Computed values

When the reaction Ru(acac)* → Ru(CH3C(O)CHC(CH2)O)* + H* on Ru(10-15) (acac: acetylacetonate) is calculated with RPBE//rev-vdW-DF2, the activation energy from the adsorbed reactant is 0.61 eV.